Computed values

According to MACE-MPA-0 (machine-learned potential), NiAs-type PtSn (space group P6₃/mmc, #194) has a bulk modulus of 123 GPa. At the PET-OMat-S (machine-learned potential) level, Na2BaSiSe4 (space group I-42m) shows a bulk modulus of 27 GPa. At the MACE-MPA-0 (machine-learned potential) level, LaIrSbO₆ (space group P3̄1c, #163) shows a bulk modulus of 130 GPa. According to r²SCAN, ZrSn₂O₆ (space group P3̄1m, #162) has a bulk modulus of 202 GPa. At the HSE06 level, MnIrCoSn (space group F4̄3m, #216) shows a bulk modulus of 153 GPa. At the SevenNet-0 (machine-learned potential) level, Ti5Co4Cu (space group P4/mmm) shows a bulk modulus of 143 GPa. At the r²SCAN level, Ru₂NiAl₄ (space group R3̄m, #166) shows a bulk modulus of 166 GPa. At the r²SCAN level, Mg₄Pt₂PdIn (space group R3̄m, #166) (same cell size and shape as Mg₄Pt₂PdAg) shows a bulk modulus of 123 GPa. According to PET-OMAD-S (machine-learned potential), ordered Hg₀.₅Zn₀.₅Se (space group Cm, #8) (ordered Cm structure with 54% unlike-atom pairs) has a bulk modulus of 55 GPa. According to PET-OMAD-S (machine-learned potential), RbBaCl₃ (space group P4/mbm, #127) has a bulk modulus of 19 GPa. According to PET-OMat-S (machine-learned potential), Sc₂Hf₂CoIrCu₂ (space group P4̄m2, #115) has a bulk modulus of 133 GPa. According to MACE-MPA-0 (machine-learned potential), Y6TaO12 (space group R-3) has a bulk modulus of 143 GPa. According to PET-OMat-S (machine-learned potential), HfIrIn₅ (space group P4/mmm, #123) has a bulk modulus of 84 GPa. At the EAM (force field) level, Co₆PdPt₃Ni₄ (space group P1, #1) shows a bulk modulus of 195 GPa. At the r²SCAN level, Sr₂CoO₃H (space group Immm, #71) shows a bulk modulus of 98 GPa. According to PET-OMat-S (machine-learned potential), Mg6S4SeTe (space group Cm) has a bulk modulus of 48 GPa.